With rSCAN, we obtain for a lithium-on-silver substitution in trigonal silver fulminate (AgNCO) (1/6 substitution) (remark: doubtful: it includes the strain energy of another functional's geometry) a ΔE$_{sub}$ of -2.47 eV.
With PET-OMat-S (machine-learned potential), we obtain for tantalum at the uranium position (TaU) in cubic Cs₂UBr₆ (#225) (1 in 4) a ΔE$_{sub}$ of 2.57 eV.
Calculations on Fe substituting for Cu in Hf3Co2Cu (P4/mmm) (1 in 4) with r2SCAN+rVV10 (remark: doubtful: it includes the strain energy of another functional's geometry) yield a ΔE$_{sub}$ of -2.58 eV.
Calculations on a sodium-on-titanium substitution in ordered Zr$_{0.5}$Ti$_{0.5}$Te$_2$ (P2/m) (1/4 substitution) with LDA (remark: doubtful: it includes the strain energy of another functional's geometry) yield a ΔE$_{sub}$ of 1.97 eV.
Calculations on an oxygen-on-nitrogen substitution (site 2 of 4) in InGa$_3$Al$_2$N$_6$ (Pmm2) (1/12 substitution) with r2SCAN yield a ΔE$_{sub}$ of -1.26 eV.
Calculations on Ag substituting for Fe in hcp Fe (P63/mmc) (1 in 36) with SevenNet-l3i5 (machine-learned potential) yield a ΔE$_{sub}$ of 1.66 eV.
Calculations on an iron-on-tantalum substitution in L12 TaRh$_3$ (1/8 substitution) with PBEsol yield a ΔE$_{sub}$ of 2.62 eV.
Calculations on an antimony-on-titanium substitution in NiAs-type TiS (1/18 substitution) with PBEsol yield a ΔE$_{sub}$ of 5.39 eV.